Calculations on Al4TeSeS2 [P3m1, no. 156] with PET-OMat-S+D3(BJ) (machine-learned potential) (remark: without LO-TO splitting) yield a highest zone-center phonon of 464 cm⁻¹.
Calculations on alpha-ZrSi [Pnma] (-1.6% equibiaxial strain in (001)) with AM05 yield a density of states within about 0.2 eV of the Fermi level of 0.265 states/eV per atom.